r2SCAN meta-GGA gives orthorhombic Pt1 Sc1 [Cmcm] an ε″ (interband, 3 eV) of 12 and an ε″ (interband, 5 eV) of 11.
r2SCAN meta-GGA gives Sc8RuIr2 [C2/m] a formation enthalpy of -0.61 eV per atom.
r2SCAN meta-GGA predicts that Ca2MgPd3Sb4 [P-4m2] has a shear modulus of 19.7 GPa, a modulus of elasticity in tension of 54.5 GPa, a Poisson's coefficient ν of 0.38, a ρ_calc of 6.52 g/cm³, a bulk modulus (K) of 74.8 GPa and a universal anisotropy index A^U of 0.47.
r2SCAN meta-GGA gives monoclinic As2 O8 Sn1 Sr1 [C2/m] a per-atom electron population of the occupied Sn(5s) states of 0.6, a barycentre of the filled part of the Sn 5s band referenced to the valence band edge E_v of -7.33 eV, a per-atom electron population of the occupied Sn(5p) states of 0.9, a barycentre of the filled part of the Sn 5p band referenced to the valence band edge E_v of -4.81 eV, a per-atom electron population of the occupied As(4s) states of 0.5 and a barycentre of the filled part of the As 4s band referenced to the valence band edge E_v of -8.39 eV.
r2SCAN meta-GGA gives tetragonal Ag2 Au1 Sr5 [I4/mcm] a CIELAB lightness of 84, a CIE a* of 2, a CIELAB yellow-blue coordinate b* of 5 and a chroma in the CIE L*a*b* colour space of 6.
r2SCAN+rVV10 gives tetragonal Ba1 Co1 Sn1 [P4/nmm] a bulk elastic modulus of 37 GPa.
r2SCAN meta-GGA gives rhombohedral Ir3 Np2 Zn1 [R-3m] a per-atom electron population of the occupied Np(6d) states of 2.6, a mean energy of the filled neptunium 6d states measured from the Fermi level of -3.13 eV, a per-atom electron population of the occupied Np(5f) states of 4.1, a mean energy of the filled neptunium 5f states measured from the Fermi level of -1.05 eV, a per-atom electron population of the occupied Ir(5d) states of 8.0 and a mean energy of the filled iridium 5d states measured from the Fermi level of -2.91 eV.
r2SCAN meta-GGA predicts that monoclinic In2 Sn4 Sr3 [C2/m] has an ε″ (interband, 0.5 eV) of 28, an ε″ (interband, 0.75 eV) of 12, an ε″ (interband, 1 eV) of 9.9, an ε″ (interband, 1.25 eV) of 11, an ε″ (interband, 1.5 eV) of 13 and an ε″ (interband, 2 eV) of 16.
r2SCAN meta-GGA gives monoclinic Co1 Rh5 [P2/m] a DOS at the Fermi level of 1.11 per eV per atom.
r2SCAN+U gives orthorhombic Am1 Cu2 O7 Sr2 Tl1 [Pmm2] a per-atom electron population of the occupied Tl(6s) states of 0.9, a barycentre of the filled part of the Tl 6s band referenced to the valence band edge E_v of -6.51 eV, a per-atom electron population of the occupied Tl(6p) states of 0.8, a barycentre of the filled part of the Tl 6p band referenced to the valence band edge E_v of -3.73 eV, a per-atom electron population of the occupied Cu(3d) states of 9.2 and a barycentre of the filled part of the Cu 3d band referenced to the valence band edge E_v of -4.73 eV.
HSE06 hybrid DFT gives monoclinic H3 Pt1 Sr1 [C2/c] a theoretical bandgap of 2.14 eV.
r2SCAN+rVV10 shifted to the HSE06 gap gives triclinic C18H16CdN14O2 [P-1] a refractive index at 589 nm in a direction 37° from the a axis of 1.58, a refractive index for 589 nm light polarised at an angle of 45° to the b-axis of 1.92 and a refractive index at 589 nm in another direction 45° from the b axis of 2.18.